Task: estimate the MACE-MPA-0 (machine-learned potential) result for Ag$_{2}$CdSiTe$_{4}$ (I-42m).
Answer: shear modulus (Hill average) 12.28 GPa, Young's modulus (Hill average) 33.20 GPa, elastic constant C11 48.77 GPa, elastic constant C12 32.82 GPa, elastic constant C13 31.60 GPa and elastic constant C33 46.18 GPa

Task: estimate the PBEsol result for Dy$_{2}$ScInO (P4/mmm).
Answer: net magnetic moment 1.79 μB/atom

Task: estimate the PBEsol result for Ag$_{2}$PbCdCl$_{6}$ (R3).
Answer: static dielectric constant 13.0

Q: What does SevenNet-l3i5 (machine-learned potential) give for Mg2GaSi (Amm2) (-0.75% uniaxial strain along [100]) (remark: without LO-TO splitting)?
A: The highest zone-center phonon frequency is 288 cm-1.

Task: estimate the LDA result for Sn$_{2}$CGe (P6$_{3}$mc).
Answer: volume 20.8 Å³/atom

Q: What does PBEsol give for TaMoC$_{2}$ (P-6)?
A: The phonon-limited resistivity at 300 K is 76.6 μΩ cm.

Task: estimate the PET-OMat-S (machine-learned potential) result for CaYPt$_{4}$Zn$_{2}$ (P-6m2).
Answer: lowest optical phonon at the zone centre (negative if imaginary) 50.05 cm⁻¹

Task: estimate the HSEsol result for V5RuGe2 (P-4m2).
Answer: calculated band gap 0.00 eV

Task: estimate the r2SCAN+D3(BJ) result for MoWSe$_{4}$ (P-6m2).
Answer: volume 20.5 Å³/atom

Task: estimate the r2SCAN result for Mg3HgS3Se (Cm).
Answer: formation energy -1.26 eV/atom

Q: What does rev-vdW-DF2 give for GaBNAs (P-6m2) (at a pressure of 1 GPa) (remark: doubtful: the gap is so narrow that the bands may be crossed or inverted)?
A: The calculated band gap is 0.08 eV.

Q: What does r2SCAN give for SrCa2F6 (P-31m)?
A: The volume is 16.8 Å³/atom.